Simulation summary

We ran DFT (r2SCAN) on LaPt2Si2 [I4/mmm, tetragonal] and found that its density is 10.58 g/cm³, its energy above competing phases is 101 meV/atom, its cohesive energy is 6.01 eV/atom and its states at Fermi level is 0.55 per eV per atom. We ran DFT (PBEsol) on Mg3Al8Si3P14 [Pm, monoclinic] and found that its bulk modulus is 82 GPa. When Li3TlF6 [Pna2_1, orthorhombic] is calculated with r²SCAN+rVV10, the energy above competing phases is 30 meV/atom. When the imiterite Ag2HgS2 (011) surface is calculated with DFT (r2SCAN), the ionization energy is 5.67 eV.